First-principles data

Crystal; System; Functional; Remark; Length of the shortest adsorbate-to-surface Mo-F bond [Å]; Length of the shortest adsorbate-to-surface O-Ga bond [Å]; Largest Mo-O bond length change upon adsorption [Å]; Largest Mo-Cl bond length change upon adsorption [Å]
MoO2Cl2 adsorbed on GaN(0001), with three F for every four top Ga atoms; coverage 0.95 per nm², intact; r2SCAN+rVV10; "the slab has an unscreened polarization field; a bond of the surface opens"; 2.16; 1.98; 0.063; -0.043